Relaxed structures from a DFT study of Nb on Si's site at the Si core of the Frank partial of vacancy type in SiC (P63mc)

They can include metastable forms and reference structures, such as a clean host or a free molecule. Learned potentials proposed many of the starting structures, and made any amorphous part.

The defect in the dipole's cell (C360NbSi359, net moment 1 μB), relaxed in r2SCAN:
720
Lattice="15.9459 -19.0004 0.0069 16.0182 19.0004 0.1043 0 0 12.3107" pbc="T T T"
Si 21.267 -10.876 0.045
Si 19.472 -8.431 0.048
C 14.19 -6.489 0.048
C 21.254 -8.985 0.054
Si 24.796 -8.017 0.071
C 19.475 -6.545 0.069
C 24.796 -6.134 0.073
Si 15.974 -5.931 0.065
Si 21.228 -5.861 0.069
C 16.018 -4.06 0.099
C 21.235 -3.998 0.084
C 10.703 -3.709 0.065
Si 17.78 -3.439 0.102
Si 12.54 -3.336 0.1
C 17.85 -1.566 0.137
Si 21.263 -0.916 0.084
C 8.988 2.869 0.118
C 19.487 3.417 0.142
Si 21.254 3.963 0.133
Si 16.027 4.058 0.145
C 10.689 5.612 0.114
Si 7.121 5.754 0.066
C 21.281 5.829 0.105
C 16.009 5.931 0.119
Si 12.457 6.382 0.116
Si 17.771 6.569 0.11
C 7.13 7.663 0.065
C 12.467 8.262 0.095
C 17.77 8.461 0.089
Si 10.659 8.694 0.086
Si 15.993 9.079 0.089
C 10.66 10.58 0.068
C 12.681 -1.511 0.181
Si 10.972 -0.868 0.231
Si 16.113 -0.934 0.152
C 16.109 0.931 0.181
C 21.215 0.905 0.225
Si 19.5 1.548 0.183
Si 14.377 1.552 0.2
C 14.288 3.413 0.157
Si 10.731 3.752 0.151
C 11.036 0.921 0.29
Si 9.217 1.027 0.396
Si 6.357 0.23 1.223
C 4.497 -0.357 1.347
C 7.995 -3.32 1.407
C 2.633 -2.903 1.448
Si 4.46 -2.307 1.42
Si 0.806 0.327 1.431
C 25.479 0.492 1.419
C 16.797 -16.749 1.474
C 18.626 -14.196 1.521
C 13.254 -14.022 1.506
Si 15.047 -13.478 1.516
Si 20.412 -13.513 1.548
C 15.05 -11.563 1.544
C 9.732 -11.109 1.521
Si 13.289 -10.823 1.537
C 7.945 -8.395 1.503
Si 11.512 -8.151 1.539
C 6.164 -5.68 1.477
Si 7.968 -5.228 1.463
C 30.918 -0.301 1.548
Si 27.305 0.567 1.511
C 6.352 2.289 1.48
Si 2.675 2.881 1.471
C 20.405 -11.582 1.574
Si 18.611 -10.993 1.562
C 18.598 -9.093 1.58
C 13.265 -8.932 1.555
C 23.925 -8.732 1.602
Si 16.828 -8.456 1.576
Si 22.122 -8.285 1.595
C 16.838 -6.567 1.601
C 22.123 -6.406 1.609
C 11.514 -6.268 1.556
Si 18.602 -5.937 1.611
Si 13.333 -5.833 1.59
Si 23.865 -5.64 1.603
C 18.633 -4.065 1.636
C 13.388 -3.984 1.634
C 23.84 -3.76 1.602
Si 15.171 -3.419 1.644
Si 20.381 -3.407 1.636
Si 9.812 -3.011 1.607
Si 25.552 -2.895 1.603
C 29.124 -2.926 1.575
Nb 23.954 -0.905 1.575
C 27.427 2.554 1.576
Si 29.227 3.05 1.584
Si 8.038 3.313 1.631
Si 23.89 3.766 1.584
C 8.032 5.226 1.617
C 23.938 5.619 1.599
Si 25.758 5.991 1.607
Si 9.777 6.106 1.645
Si 20.42 6.494 1.639
C 9.797 7.992 1.628
Si 7.983 8.386 1.605
C 15.123 8.426 1.632
C 20.421 8.379 1.621
Si 23.996 8.713 1.611
Si 13.329 8.948 1.63
Si 18.659 9.072 1.623
C 13.32 10.849 1.609
C 18.644 10.971 1.607
Si 11.513 11.314 1.604
Si 22.203 11.409 1.603
Si 16.862 11.632 1.605
C 11.5 13.232 1.593
C 16.845 13.555 1.586
Si 13.226 14.097 1.586
Si 18.642 14.172 1.578
Si 14.987 16.76 1.562
C 15.262 -1.554 1.689
C 20.469 -1.547 1.67
Si 13.537 -0.914 1.718
Si 18.705 -0.939 1.68
C 13.558 0.928 1.75
C 18.679 0.924 1.728
Si 16.944 1.562 1.718
C 11.676 3.325 1.702
C 22.112 3.302 1.669
C 16.891 3.438 1.686
Si 13.406 3.994 1.691
Si 18.639 4.052 1.679
C 13.37 5.847 1.659
C 18.642 5.927 1.652
Si 15.125 6.539 1.654
C 9.943 -1.178 1.799
Si 22.157 1.438 1.772
Si 11.82 1.51 1.803
C 8.759 -0.068 2.045
C 7.28 -0.56 2.612
Si 7.179 -2.512 2.901
Si 3.573 0.307 2.92
Si 24.646 1.221 2.945
C 14.067 -16.684 3.015
Si 15.892 -16.092 3.02
Si 12.391 -13.298 3.049
Si 8.846 -7.855 3.041
C 8.829 -5.955 3.019
Si 5.313 -4.951 3.009
C 5.346 -3.006 2.969
C 1.73 -0.323 2.96
C 3.595 2.24 3.002
Si 5.409 2.911 3.027
C 15.926 -14.167 3.051
Si 17.722 -13.552 3.064
C 17.722 -11.633 3.094
C 12.386 -11.385 3.072
Si 15.947 -10.966 3.089
Si 21.267 -10.876 3.12
Si 10.638 -10.575 3.062
C 15.935 -9.072 3.109
C 21.254 -8.985 3.127
C 10.599 -8.683 3.071
Si 14.176 -8.367 3.101
Si 19.471 -8.432 3.125
Si 24.796 -8.018 3.135
C 14.19 -6.489 3.126
C 19.474 -6.546 3.147
C 24.797 -6.135 3.13
Si 15.975 -5.931 3.143
Si 10.656 -5.574 3.094
Si 26.528 -5.247 3.138
C 10.702 -3.709 3.143
C 26.51 -3.313 3.142
Si 28.187 -2.316 3.115
C 28.125 -0.258 3.073
Si 29.999 0.362 3.093
C 24.712 3.06 3.105
Si 26.573 3.32 3.118
C 5.388 4.877 3.08
C 26.609 5.241 3.144
Si 7.121 5.754 3.143
Si 23.08 6.312 3.143
C 7.13 7.663 3.141
C 23.08 8.19 3.148
C 10.661 10.58 3.144
C 21.306 10.839 3.144
C 15.977 10.982 3.147
Si 14.178 11.557 3.144
Si 19.541 11.582 3.142
C 14.153 13.498 3.128
C 19.53 13.503 3.121
Si 15.935 14.189 3.122
C 15.913 16.118 3.103
Si 17.736 16.751 3.089
Si 21.226 -5.863 3.154
C 16.019 -4.06 3.177
C 21.232 -4.003 3.175
Si 17.78 -3.439 3.183
Si 12.54 -3.337 3.177
Si 22.955 -3.308 3.185
C 17.853 -1.566 3.219
Si 16.115 -0.935 3.229
C 8.987 2.869 3.195
C 14.289 3.413 3.234
C 19.494 3.416 3.218
Si 10.731 3.752 3.228
Si 21.261 3.958 3.207
Si 16.029 4.058 3.222
C 10.689 5.612 3.191
C 21.284 5.826 3.174
C 16.01 5.931 3.195
Si 12.457 6.382 3.193
Si 17.772 6.568 3.187
C 12.467 8.262 3.173
C 17.77 8.46 3.166
Si 10.659 8.694 3.164
Si 21.325 8.946 3.155
Si 15.994 9.079 3.167
C 12.68 -1.511 3.258
C 23.017 -1.46 3.321
Si 10.972 -0.868 3.308
Si 21.275 -0.918 3.262
C 16.113 0.93 3.259
C 21.28 0.911 3.328
Si 19.536 1.548 3.269
Si 14.379 1.552 3.277
C 11.036 0.921 3.367
Si 9.216 1.027 3.473
Si 6.356 0.23 4.301
C 4.497 -0.357 4.425
Si 7.968 -5.228 4.54
C 7.995 -3.321 4.484
C 2.633 -2.903 4.526
Si 4.46 -2.307 4.497
Si 0.805 0.326 4.512
C 25.334 0.423 4.518
C 16.797 -16.75 4.553
C 18.626 -14.197 4.6
C 13.243 -14.037 4.583
Si 15.04 -13.486 4.593
Si 20.412 -13.513 4.626
C 15.046 -11.568 4.621
C 9.733 -11.106 4.598
Si 18.611 -10.993 4.64
Si 13.288 -10.824 4.616
C 13.265 -8.932 4.633
C 7.945 -8.395 4.58
Si 11.512 -8.151 4.617
C 11.514 -6.268 4.633
C 6.164 -5.68 4.555
C 30.919 -0.303 4.632
Si 27.241 0.52 4.599
C 6.352 2.289 4.558
Si 2.674 2.881 4.55
Si 14.987 16.758 4.642
C 20.406 -11.582 4.651
C 18.598 -9.094 4.658
C 23.927 -8.734 4.675
Si 16.828 -8.456 4.654
Si 22.118 -8.3 4.674
C 16.837 -6.568 4.68
C 22.116 -6.433 4.687
Si 18.601 -5.938 4.69
Si 13.333 -5.834 4.667
Si 23.866 -5.709 4.685
C 18.629 -4.067 4.717
C 13.388 -3.984 4.712
C 23.847 -3.895 4.69
Si 15.17 -3.419 4.722
Si 20.373 -3.406 4.724
Si 9.812 -3.012 4.685
Si 25.496 -2.971 4.68
C 29.124 -2.929 4.657
Si 24.217 -1.101 4.69
C 27.385 2.516 4.654
Si 29.205 3.027 4.661
Si 8.038 3.313 4.708
Si 23.886 3.782 4.665
C 8.032 5.225 4.694
C 23.94 5.63 4.671
C 13.371 5.846 4.736
C 18.643 5.926 4.728
Si 25.76 5.995 4.685
Si 9.778 6.105 4.722
Si 15.126 6.538 4.731
Si 20.421 6.493 4.713
C 9.799 7.99 4.705
Si 7.985 8.384 4.681
C 15.124 8.425 4.709
C 20.421 8.379 4.696
Si 23.996 8.714 4.688
Si 13.331 8.946 4.708
Si 18.659 9.071 4.7
C 13.321 10.847 4.686
C 18.645 10.971 4.684
Si 11.513 11.308 4.681
Si 22.203 11.409 4.68
Si 16.862 11.632 4.682
C 11.499 13.224 4.67
C 16.845 13.554 4.664
Si 13.225 14.093 4.665
Si 18.642 14.171 4.656
C 15.261 -1.554 4.766
C 20.429 -1.548 4.782
Si 13.536 -0.914 4.794
Si 18.69 -0.937 4.772
C 13.557 0.928 4.826
C 18.688 0.928 4.803
Si 16.95 1.564 4.794
C 11.675 3.325 4.779
C 22.101 3.341 4.755
C 16.893 3.439 4.763
Si 13.406 3.994 4.768
Si 18.642 4.051 4.755
C 9.942 -1.178 4.876
Si 11.82 1.51 4.88
Si 22.183 1.493 4.916
C 8.758 -0.068 5.122
C 7.28 -0.561 5.689
C 5.346 -3.006 6.047
Si 7.179 -2.513 5.978
C 1.73 -0.324 6.039
Si 3.573 0.306 5.998
Si 24.499 1.262 5.963
C 14.054 -16.692 6.093
Si 15.885 -16.097 6.097
C 15.921 -14.171 6.128
Si 17.719 -13.554 6.142
Si 12.388 -13.301 6.127
Si 10.639 -10.575 6.14
C 10.599 -8.683 6.149
Si 8.846 -7.856 6.119
C 8.829 -5.955 6.097
Si 5.313 -4.952 6.086
C 3.594 2.239 6.08
Si 5.409 2.911 6.105
C 17.721 -11.635 6.171
C 12.386 -11.387 6.15
Si 15.945 -10.969 6.166
Si 21.267 -10.881 6.199
C 15.935 -9.074 6.186
C 21.253 -8.993 6.207
Si 14.176 -8.368 6.179
Si 19.473 -8.433 6.203
Si 24.802 -8.037 6.22
C 14.189 -6.49 6.204
C 19.477 -6.545 6.224
C 24.805 -6.169 6.218
Si 15.974 -5.931 6.221
Si 21.233 -5.865 6.229
Si 10.656 -5.575 6.172
Si 26.526 -5.261 6.218
C 21.246 -3.999 6.247
C 10.701 -3.71 6.22
Si 22.987 -3.318 6.226
C 26.498 -3.332 6.214
Si 28.171 -2.331 6.192
C 23.142 -1.425 6.23
C 28.092 -0.273 6.152
Si 29.982 0.355 6.17
C 24.707 3.083 6.186
Si 26.555 3.318 6.201
C 5.388 4.876 6.158
C 26.608 5.241 6.22
Si 7.121 5.753 6.221
Si 23.079 6.317 6.22
C 7.131 7.661 6.219
C 23.08 8.193 6.225
C 17.771 8.46 6.243
Si 10.663 8.687 6.242
Si 21.324 8.947 6.232
Si 15.994 9.078 6.244
C 10.667 10.568 6.222
C 21.305 10.839 6.221
C 15.977 10.981 6.225
Si 14.178 11.555 6.222
Si 19.541 11.582 6.219
C 14.152 13.496 6.206
C 19.53 13.503 6.199
Si 15.934 14.188 6.2
C 15.912 16.117 6.182
Si 17.735 16.75 6.168
C 16.016 -4.061 6.256
Si 17.776 -3.439 6.261
Si 12.539 -3.337 6.255
C 17.839 -1.567 6.301
C 12.678 -1.511 6.334
Si 16.107 -0.935 6.309
Si 21.339 -0.917 6.302
C 16.111 0.931 6.332
C 8.987 2.869 6.273
C 14.289 3.413 6.311
C 19.492 3.417 6.298
Si 10.731 3.751 6.306
Si 21.253 3.977 6.29
Si 16.029 4.058 6.299
C 10.689 5.611 6.269
C 21.28 5.839 6.256
C 16.011 5.931 6.273
Si 12.459 6.379 6.271
Si 17.773 6.568 6.264
C 12.471 8.258 6.25
Si 10.97 -0.868 6.385
C 11.035 0.921 6.444
C 21.27 0.912 6.419
Si 19.532 1.547 6.352
Si 14.378 1.553 6.353
Si 9.216 1.027 6.55
Si 6.357 0.23 7.379
C 4.498 -0.358 7.502
C 16.792 -16.752 7.63
C 6.164 -5.68 7.633
Si 7.968 -5.228 7.618
C 7.995 -3.321 7.562
C 2.633 -2.904 7.603
Si 4.46 -2.308 7.575
Si 0.801 0.324 7.588
C 25.261 0.454 7.558
C 6.353 2.288 7.635
Si 2.672 2.879 7.627
C 18.624 -14.198 7.677
C 13.239 -14.04 7.661
Si 15.037 -13.489 7.671
Si 20.411 -13.515 7.704
C 15.045 -11.571 7.699
C 20.405 -11.584 7.73
C 9.733 -11.106 7.676
Si 18.61 -10.995 7.717
Si 13.287 -10.825 7.693
C 18.598 -9.095 7.736
C 13.264 -8.933 7.71
Si 16.828 -8.457 7.732
C 7.945 -8.395 7.658
Si 11.511 -8.151 7.695
C 11.513 -6.269 7.711
Si 13.332 -5.834 7.745
C 29.117 -2.933 7.733
Si 24.22 -1.104 7.714
C 30.908 -0.307 7.707
Si 27.194 0.526 7.665
C 27.374 2.515 7.731
Si 29.196 3.023 7.739
Si 23.882 3.788 7.744
C 11.5 13.219 7.75
C 16.845 13.554 7.742
Si 13.223 14.091 7.742
Si 18.642 14.171 7.734
Si 14.981 16.755 7.719
C 23.927 -8.743 7.757
Si 22.119 -8.304 7.751
C 16.838 -6.568 7.756
C 22.117 -6.436 7.764
Si 18.603 -5.937 7.766
Si 23.868 -5.713 7.758
C 18.634 -4.065 7.791
C 13.386 -3.985 7.789
C 23.845 -3.897 7.757
Si 15.167 -3.419 7.799
Si 20.383 -3.406 7.791
Si 9.812 -3.012 7.763
Si 25.496 -2.973 7.754
C 15.252 -1.554 7.843
C 20.464 -1.549 7.824
Si 18.706 -0.939 7.834
Si 8.038 3.313 7.786
C 16.891 3.439 7.841
C 22.094 3.35 7.834
Si 13.406 3.993 7.846
Si 18.639 4.052 7.833
C 8.032 5.225 7.772
C 23.937 5.636 7.75
C 13.371 5.845 7.814
C 18.642 5.928 7.806
Si 25.759 5.995 7.763
Si 9.779 6.103 7.8
Si 15.126 6.538 7.808
Si 20.419 6.499 7.793
C 9.8 7.987 7.783
Si 7.985 8.379 7.761
C 15.125 8.424 7.787
C 20.421 8.383 7.775
Si 23.996 8.714 7.767
Si 13.332 8.945 7.785
Si 18.659 9.073 7.778
C 13.322 10.845 7.765
C 18.644 10.972 7.762
Si 11.514 11.303 7.76
Si 22.203 11.408 7.758
Si 16.861 11.632 7.76
Si 13.531 -0.914 7.872
C 13.555 0.929 7.902
C 18.675 0.925 7.877
Si 16.942 1.562 7.869
C 11.675 3.326 7.856
C 9.943 -1.178 7.954
Si 11.818 1.51 7.957
Si 22.156 1.502 8.005
C 8.759 -0.068 8.2
C 7.28 -0.56 8.767
Si 24.464 1.269 9.049
C 5.347 -3.006 9.124
Si 7.179 -2.512 9.056
C 1.731 -0.325 9.114
Si 3.574 0.306 9.075
C 14.051 -16.693 9.169
Si 15.883 -16.097 9.174
C 15.92 -14.172 9.206
Si 17.719 -13.554 9.219
Si 12.387 -13.301 9.205
C 17.72 -11.635 9.249
C 12.386 -11.387 9.228
Si 15.944 -10.97 9.243
Si 10.638 -10.575 9.218
C 10.599 -8.683 9.227
Si 8.845 -7.856 9.197
C 8.829 -5.955 9.175
Si 10.656 -5.575 9.25
Si 5.313 -4.952 9.164
C 23.134 -1.422 9.24
C 28.068 -0.271 9.221
Si 29.972 0.356 9.243
C 3.594 2.239 9.156
Si 5.409 2.911 9.183
C 5.388 4.876 9.235
Si 17.735 16.75 9.244
Si 21.267 -10.881 9.277
C 15.934 -9.074 9.263
C 21.253 -8.992 9.285
Si 14.176 -8.368 9.256
Si 19.473 -8.433 9.28
Si 24.802 -8.037 9.298
C 14.189 -6.49 9.281
C 19.477 -6.545 9.301
C 24.804 -6.168 9.297
Si 15.973 -5.931 9.298
Si 21.232 -5.865 9.304
Si 26.524 -5.26 9.294
C 16.016 -4.061 9.331
C 21.245 -4 9.321
C 10.702 -3.71 9.298
Si 17.776 -3.44 9.333
Si 12.539 -3.337 9.333
Si 22.984 -3.316 9.286
C 26.495 -3.331 9.29
Si 28.165 -2.329 9.267
C 24.704 3.087 9.264
Si 26.549 3.316 9.279
C 26.607 5.24 9.298
C 10.689 5.611 9.347
Si 7.121 5.753 9.299
C 21.279 5.841 9.336
Si 23.079 6.315 9.302
Si 12.459 6.379 9.349
Si 17.772 6.569 9.343
C 7.131 7.662 9.298
C 23.08 8.192 9.305
C 12.47 8.258 9.328
C 17.771 8.461 9.322
Si 10.663 8.687 9.319
Si 21.324 8.946 9.312
Si 15.994 9.078 9.322
C 10.667 10.569 9.301
C 21.305 10.839 9.3
C 15.977 10.981 9.303
Si 14.178 11.555 9.3
Si 19.541 11.582 9.297
C 14.152 13.496 9.283
C 19.53 13.503 9.277
Si 15.934 14.187 9.278
C 15.912 16.116 9.257
C 17.837 -1.568 9.361
C 12.679 -1.511 9.414
Si 16.105 -0.934 9.379
Si 21.33 -0.918 9.36
C 16.105 0.931 9.408
Si 19.51 1.547 9.426
Si 14.374 1.553 9.43
C 8.987 2.869 9.351
C 14.287 3.413 9.389
C 19.487 3.418 9.376
Si 10.731 3.751 9.384
Si 21.248 3.979 9.367
Si 16.027 4.058 9.377
C 16.01 5.931 9.351
Si 10.971 -0.867 9.464
C 11.036 0.921 9.522
C 21.233 0.907 9.487
Si 9.216 1.027 9.628
Si 6.357 0.23 10.456
C 7.995 -3.32 10.64
C 4.497 -0.357 10.58
C 25.26 0.454 10.631
C 16.796 -16.751 10.705
C 13.24 -14.039 10.739
Si 15.038 -13.488 10.749
C 7.945 -8.395 10.736
C 6.164 -5.68 10.711
Si 7.968 -5.228 10.696
C 2.633 -2.903 10.68
Si 4.46 -2.307 10.653
Si 24.204 -1.091 10.733
Si 0.804 0.325 10.661
Si 27.196 0.528 10.747
C 6.353 2.289 10.713
Si 2.674 2.88 10.704
C 18.625 -14.197 10.754
Si 20.412 -13.514 10.781
C 15.045 -11.57 10.777
C 20.405 -11.582 10.808
C 9.732 -11.108 10.754
Si 18.611 -10.993 10.795
Si 13.288 -10.824 10.771
C 18.598 -9.094 10.813
C 13.265 -8.932 10.788
C 23.927 -8.734 10.839
Si 16.827 -8.457 10.808
Si 22.118 -8.299 10.828
Si 11.512 -8.151 10.772
C 16.837 -6.569 10.833
C 22.116 -6.432 10.841
C 11.514 -6.268 10.789
Si 18.601 -5.939 10.842
Si 13.333 -5.834 10.822
Si 23.866 -5.706 10.831
C 23.846 -3.891 10.824
Si 9.812 -3.011 10.841
Si 25.491 -2.962 10.827
C 29.122 -2.929 10.806
C 30.915 -0.304 10.777
C 27.376 2.514 10.809
Si 29.198 3.024 10.818
Si 23.883 3.774 10.825
C 23.938 5.626 10.833
Si 25.758 5.993 10.841
Si 7.985 8.384 10.84
Si 23.996 8.713 10.845
C 13.32 10.847 10.843
C 18.644 10.972 10.84
Si 11.512 11.309 10.838
Si 22.203 11.408 10.836
Si 16.862 11.632 10.838
C 11.498 13.226 10.829
C 16.845 13.554 10.819
Si 13.224 14.095 10.819
Si 18.642 14.171 10.811
Si 14.984 16.757 10.793
C 18.627 -4.069 10.866
C 13.388 -3.984 10.867
Si 15.17 -3.418 10.876
Si 20.37 -3.41 10.859
C 15.261 -1.554 10.921
C 20.42 -1.554 10.869
Si 18.682 -0.937 10.898
Si 16.932 1.564 10.946
Si 8.038 3.313 10.864
C 11.675 3.325 10.935
C 22.094 3.342 10.906
C 16.888 3.44 10.919
Si 13.406 3.994 10.924
Si 18.637 4.053 10.911
C 8.032 5.225 10.851
C 13.371 5.846 10.893
C 18.641 5.928 10.885
Si 9.778 6.105 10.878
Si 15.126 6.539 10.887
Si 20.419 6.496 10.874
C 9.799 7.99 10.861
C 15.124 8.425 10.865
C 20.421 8.381 10.855
Si 13.33 8.947 10.863
Si 18.659 9.072 10.857
C 9.943 -1.178 11.032
Si 13.536 -0.914 10.95
C 13.557 0.929 10.981
C 18.658 0.926 10.952
Si 11.819 1.51 11.036
Si 22.141 1.491 11.043
C 8.759 -0.067 11.278
C 7.28 -0.56 11.845
Si 7.179 -2.512 12.134
C 14.065 -16.685 12.244
Si 15.89 -16.093 12.25
Si 5.313 -4.951 12.242
C 5.346 -3.006 12.202
C 23.019 -1.446 12.155
C 1.73 -0.323 12.191
Si 3.573 0.307 12.152
Si 24.493 1.233 12.16
C 3.595 2.24 12.234
C 15.925 -14.168 12.283
Si 17.721 -13.552 12.296
Si 12.389 -13.299 12.282
C 17.722 -11.633 12.326
C 12.386 -11.386 12.305
Si 15.946 -10.967 12.32
Si 10.638 -10.576 12.296
C 15.935 -9.072 12.34
C 10.599 -8.683 12.305
Si 14.176 -8.367 12.333
Si 8.846 -7.856 12.275
C 8.829 -5.955 12.253
Si 10.656 -5.574 12.327
Si 22.96 -3.301 12.33
Si 28.183 -2.313 12.341
C 28.116 -0.261 12.29
Si 29.994 0.361 12.313
Si 5.409 2.911 12.26
C 5.389 4.877 12.313
C 15.912 16.118 12.335
Si 17.736 16.751 12.321
Si 26.525 -5.244 12.373
C 26.505 -3.307 12.361
C 24.713 3.065 12.351
Si 26.561 3.315 12.36
C 26.608 5.239 12.375
Si 23.08 6.31 12.379
C 23.079 8.189 12.383
Si 21.325 8.946 12.39
C 21.306 10.838 12.377
C 15.977 10.982 12.381
Si 14.178 11.557 12.377
Si 19.541 11.581 12.375
C 14.152 13.498 12.36
C 19.53 13.503 12.355
Si 15.935 14.189 12.355
